## gas-phase dissociation nOctSH⁻ (in loosely held pieces) → CH3CH2CH2CH2CH2CH2CH2CHSH + H⁻, parent molecule: 1-octanethiol
ωB97M-V//ωB97X-D3(BJ) results
remark: not checked against measurements; the ion is at best metastable
dissociation energy at 0 K: 2.69 eV

## dried a-SiO2 with strained, exposed Si atoms and 1.4 free OH groups per nm², N atom (in C9H17N2Zr; bonded to 2 C and Zr; N-C 1.44 to 1.45 Å, N-Zr 2.05 Å) of reacted ZrCp(NMe2)3 (split into C9H17N2Zr (on O) and C2H6N (on Si)), adsorbate coverage of 0.69 per nm²
r2SCAN on r2SCAN+rVV10 geometries results
remark: one small patch, and a learned potential made the glass; the surface is metastable, as it has a lower form; other products may be lower
Bader charge of N (ground state): -1.28 e
Bader charge of N (with the core hole, counting its charge): -1.21 e
adsorbate's gain of Bader electrons with the core hole (which overstates the charge transfer): 0.10

## HfCl4 on the fully C–H terminated 4H-SiC(000-1) surface, 1.02 intact molecules per nm²
r2SCAN+rVV10 results
net Bader charge on the adsorbate: -0.01 e
vacuum level shift on adsorption: 0.06 eV

## Lu/Nb-codoped HfO2 in the antipolar Pbca phase, 12.5 cation% Lu and 12.5 cation% Nb, unstressed, disorder represented by a single Hf24Lu4Nb4O64 quasirandom cell
HSE06 on r2SCAN+rVV10 geometries results
remark: not checked against measurements
computed band gap (counting any defect levels): 4.44 eV

## bare W(110) substrate, ordered monolayer of the carboxylic acid C12H24O2 (R-COOH → RCOO* + ½ H2, R = undecyl)
r2SCAN+rVV10 on rev-vdW-DF2 geometries results
remark: not checked against measurements; a small difference, which magnifies errors
reaction energy per added molecule (on going from 4.04 to 4.72 per nm², negative if favourable): -3.5 eV

## scandium–lanthanum neutral-atom pair in isolation, lowest electronic state identified
scalar-relativistic r2SCAN results
highest occupied orbital energy (1.3 Å apart): -2.85 eV
highest occupied orbital energy (1.4 Å apart): -3.09 eV
highest occupied orbital energy (1.5 Å apart): -2.69 eV
highest occupied orbital energy (1.6 Å apart): -2.43 eV
highest occupied orbital energy (1.8 Å apart): -2.22 eV
highest occupied orbital energy (2 Å apart): -2.63 eV

## cyclo[C(CH2CH3)(SiCl)CHCHCHCH] adsorbate on CsCl-type RuSi(110), Ru/Si-terminated
rev-vdW-DF2 results
remark: this method missed its lab check
formation energy (against CH4(g), SiH4(g), HCl(g) and H2(g)): 4.37 eV

## a free-standing (110) film of 8 cation layers cut from polar orthorhombic (Pca21) ZrO2, polar axis c, at -1.5% biaxial strain, bare
r2SCAN+rVV10 results
remark: not checked against measurements
polar displacement in the film's middle as a share of the bulk's (along the bulk's direction): 95 %
polar displacement of the cations relative to the anions in the film's middle (in-plane magnitude): 0.291 Å
polar displacement of the cations relative to the anions in the film's middle (out-of-plane magnitude): 0.000 Å

## gaseous TaF5(NH3), name: amminepentafluorotantalum
ωB97X-D3(BJ) results
largest F-Ta-N angle: 180 degrees

## hcp Ru(11-20) with one adsorbed F atom per cell, 80 Å² surface cell
DFT-r2SCAN results
remark: not checked against measurements
fraction of reflected electrons that keep their in-plane wavevector: 0.76
fraction of electrons reflected into another band: 0.48

## wurtzite-type Al0.75Sc0.25N with gallium substituted on 50% of the cation sites, unstressed, disorder represented by a single Ga24Sc12Al12N48 quasirandom cell
r2SCAN+rVV10 results
effective coordination number of N: 3.9
mean bond length of N: 1.960 Å

## amorphous multicomponent oxide with In, Ga and Zn cations in a mole ratio of 2:1:1, In atom (bonded to 5 O and 1 H; to 5 O without the defect; 2.28 Å from the defect) at an O vacancy holding two H (charge 0; as two H on metals; the missing O was bonded to 3 In and 1 Zn; nearest metals In at 2.0 Å, In at 2.2 Å, In at 2.3 Å, Zn at 3.1 Å and Ga at 3.6 Å)
LAK on r2SCAN geometries results
remark: such values missed their lab check, which had only other elements; a learned potential made the glass
quadrupole coupling C_Q of ¹¹⁵In: 216 MHz

## ligand-exchange intermediate for RhCl3(g) + AlI3(g) → RhCl2I(g) + AlClI2(g), spin singlet, original and newly formed bonds coexisting
ωB97X-D3(BJ) results
remark: a ground state's spin is unsure
entropy at 298 K and 1 bar relative to the separated reactants: -186.8 J/(mol K)

## CF3C(O)CO adsorbed on the Rh(211) surface
rev-vdW-DF2 results
shortest bond from adsorbate O to surface Rh: 2.01 Å
shortest bond from adsorbate C to surface Rh: 1.98 Å
longest O-C bond length within the adsorbate: 1.34 Å
longest C-C bond length within the adsorbate: 1.54 Å
longest C-F bond length within the adsorbate: 1.36 Å

## electron attachment to an isolated GaH(NH2) molecule with dissociation into neutral GaH and the NH2⁻ anion
ωB97M-V//ωB97X-D3(BJ) results
remark: not checked against measurements
thermochemical threshold energy at 0 K: 1.44 eV

## In2IrLa (Cmcm), structure optimized with r2SCAN, axes chosen so that b > c > a
DFT-HSE06 results
ballistic conductance per area (across the (111) plane): 0.390 ×10¹⁵ S/m²

## CHCHCCH* → CHCCHC* + H* on Ir(211)
harmonic transition-state theory on optB88-vdW//rev-vdW-DF2 results
remark: the same calculation in rev-vdW-DF2 missed its lab check on barriers
log10 of the forward rate constant in s⁻¹ (200 °C): 6.8
log10 of the forward rate constant in s⁻¹ (300 °C): 8.0
log10 of the forward rate constant in s⁻¹ (400 °C): 8.9
log10 of the backward rate constant in s⁻¹ (300 °C, per site at unit coverages): 6.8

## phosphorus–palladium neutral-atom pair in isolation, zero of energy at infinitely separated atoms, lowest electronic state obtained
scalar-relativistic LDA results
remark: not checked against measurements
interaction energy (0.6 Å apart): 722.2 eV
interaction energy (0.7 Å apart): 438.6 eV
interaction energy (0.8 Å apart): 271.4 eV
interaction energy (0.9 Å apart): 163.0 eV
interaction energy (1 Å apart): 97.02 eV
interaction energy (1.1 Å apart): 57.83 eV

## the product complex of the gas-phase protolysis Ru(C2H5)Cp(CO)2 + CH3OH → Ru(C2H5)(CH3O)(CO)2 + CpH, singlet
r2SCAN-D4//ωB97X-D3(BJ) results
remark: not checked against measurements
enthalpy at 298 K relative to the separated reactants: 79.2 kJ/mol

## amorphous Al2O3 with 7.2×10¹⁴ OH/cm², MoCl5 adsorbed on a full inhibitor layer of ethanol (bound by EtOH + OH* → C2H5O* + H2O; 5.4 per nm²), less one molecule per cell,, 1.11 nm² surface unit cell, gas-phase pressure of 10 Pa
transition-state theory on r2SCAN+rVV10 results
remark: not checked against measurements; one patch of a glass that a learned potential made; the slab has a lower form; with estimated vibrations
log10 of the equilibrium fractional coverage by the intact molecule, ignoring reactions (400 °C): -9.0

## anatase TiO2, copper substituting for titanium, charge +1, spin 2, about Cs symmetry, nucleus: Cu with 6 O at 1.94 to 2.04 Å, part of the defect and with the most spin
r2SCAN on HSE06 geometries results
remark: not checked against measurements; a lower, rearranged state exists
quadrupole coupling eQVzz/h of ⁶³Cu: -1.72 MHz

## gas-phase dissociation MgCl(NHtBu) → MgCl + NHtBu
B2GP-PLYP-D3(BJ)//ωB97X-D3(BJ) results
remark: not checked against measurements
bond dissociation energy at 0 K: 3.27 eV

## InGaZnO4 (amorphous, low density, 5.24 g/cm³), O atom (bonded to 1 In and 2 Ga; 3.11 Å from the defect) (the higher in coupling of 2 such) at an O vacancy (charge 0; the missing O was bonded to 2 In and 1 Ga; nearest metals In at 2.4 Å, In at 2.5 Å, Ga at 3.1 Å, Ga at 3.4 Å and In at 3.5 Å)
HSE06 on r2SCAN geometries results
remark: such values missed their lab check; a learned potential made the glass
quadrupole coupling C_Q of ¹⁷O: 5.78 MHz

## decomposition of adsorbed AlH2(CH3) to adsorbed AlH2 and adsorbed CH3 on Al-terminated θ-CuAl2(001)
RPBE//rev-vdW-DF2 results
activation barrier from the adsorbed reactant: 0.70 eV
energy of the transition state relative to the gas-phase reactant: -0.81 eV

## one added water molecule (whole or as two hydroxyls) in amorphous In-Ga-Zn oxide (In:Ga:Zn = 3:1:2), at a site beside a void where it rests at charge 0 as two hydroxyls, with O bonded to Zn at 1.97 Å, Zn at 2.04 Å, In at 2.34 Å, and O bonded to Zn at 1.95 Å, Zn at 2.16 Å, In at 2.28 Å
HISS results
remark: a learned potential made the glass; not checked against measurements, and a related check on crystals missed; one site in one model; includes a lasting rearrangement of the glass
energy as two hydroxyls less that as the whole molecule: -0.05 eV

## surface dissociation step AlCl2I* + * → AlCl2* + I* on Al/Ir-terminated IrAl(110)
optB88-vdW//rev-vdW-DF2 results
remark: the same calculation in rev-vdW-DF2 missed its lab check
activation barrier from the adsorbed reactant: 0.01 eV
energy of the transition state relative to the gas-phase reactant: -2.63 eV

## bare TiN(100) surface, full inhibitor layer of bis(dimethylamino)dimethylsilane (bound by SiMe2(NMe2)2 → SiC4H12N* + C2H6N*), inhibitor coverage 1.1 nm⁻² (molecules), 1.78 nm² cell
r2SCAN+rVV10 results
remark: this method missed its lab check on layers' densities and losses
mean reaction energy per molecule: -1.56 eV
reaction energy of putting back the most weakly held molecule: -1.59 eV

## c-In2O3, pair made of magnesium substituting for indium and an oxygen vacancy, charge +2, spin 1/2, on the In site with 6 O at a mean 2.19 Å, about C1 symmetry, nucleus: In with 6 O at 2.11 to 2.27 Å, 2.27 Å from the atom with the most spin
r2SCAN on HSE06 geometries results
quadrupole coupling eQVzz/h of ¹¹⁵In: 154 MHz
net spin on the atom (in its Voronoi cell): -0.005 electrons

## gaseous InMe2(nBu), name: butyldimethylindium
ωB97M-V//ωB97X-D3(BJ) results
C 2p share of the orbital emptied by vertical ionization: 71 %
In 5p share of the orbital emptied by vertical ionization: 11 %
H 1s share of the orbital emptied by vertical ionization: 10 %
root-mean-square radius of the orbital emptied by vertical ionization: 2.1 Å

## cubic diamond (C), substitutional cerium, +2 charge state, 1 × 10²⁰ defects per cm³, excluding phonon scattering by free carriers
PBEsol (partly with r2SCAN force constants) + T-matrix and Boltzmann transport results
remark: the same calculation in r2SCAN missed its lab check on dopants that give free carriers; from a small supercell, whose images affect the defect strongly
lattice thermal conductivity at 300 K (free paths limited by boundaries to 20 nm): 58.8 W/(m K)
lattice thermal conductivity at 300 K (free paths limited by boundaries to 100 nm): 142 W/(m K)
lattice thermal conductivity at 300 K (free paths limited by boundaries to 1000 nm): 234 W/(m K)

## reaction SiBr2CH3* → CH3* + SiBr2* on Si/Ti-terminated C54-TiSi2(131) (axes a < b < c)
harmonic transition-state theory on rev-vdW-DF2 results
remark: this method missed its lab check on barriers; only an estimate, as no saddle converged; a reactant or product has no intact minimum
log10 of the forward rate constant in s⁻¹ (200 °C): -2.0
log10 of the forward rate constant in s⁻¹ (300 °C): 0.7
log10 of the forward rate constant in s⁻¹ (400 °C): 2.6

## Aurivillius-phase Ta2Bi2SrO9 (Cmc21), zinc substituting for tantalum, chemical potentials referenced to the elemental phases
rev-vdW-DF2 with HSE06 band edges results
remark: not checked against measurements
formation energy with Fermi level in mid gap: 7.98 eV
most stable charge with Fermi level in mid gap: -3 e